First-principles data

Formula	Space group	Case	Functional	Remark	Energy of CH4's fragments side by side in r2SCAN [eV]
Sc$_2$CoGa(001)	P4/mmm	-	DFT-r2SCAN	on the Sc side of (001), C next to Sc, H to Co and Sc	-0.77
Mg$_2$ZnN$_2$(10$\bar{1}$0)	P6$_3$/mmc	-	DFT-r2SCAN	on (10−10), C next to Mg, H to N	-0.40
SrHfN$_2$(001)	P4/nmm	-	DFT-r2SCAN	on (001), C next to Sr, H to N	0.05
ZrCu$_4$Cd(111)	F$\bar{4}$3m	-	DFT-r2SCAN	on the Cd side of (111), C next to Cd and Zr, H to Cu and Zr	0.52
Y$_2$Ni$_2$Sn(112)	Immm	-	DFT-r2SCAN	on (112), next to Ni and Y	-0.22
Y$_2$RuIr(110)	Fm$\bar{3}$m	-	DFT-r2SCAN	on (110), next to Ru and Y	-1.61
Th$_2$Pt$_2$In(201)	P4/mbm	-	DFT-r2SCAN	on (201), nearest to Pt and Th	0.44
TaGa$_2$Al(112)	I4/mmm	-	DFT-r2SCAN	on (112), next to Al and Ta	-0.25
Sr$_2$Ga(001)	Pnma	-	DFT-r2SCAN	on (001), C next to Sr, H to Ga and Sr	-0.26
YTiGe(001)	P4/nmm	-	DFT-r2SCAN	on (001), next to Y	0.10
Mg$_2$Ir$_2$Zn(100)	Immm	-	DFT-r2SCAN	on (100), C next to Mg, H to Ir	0.32
LuCo2B2	I4/mmm	(001) surface	DFT-r2SCAN	on (001), nearest to B and Lu	-0.67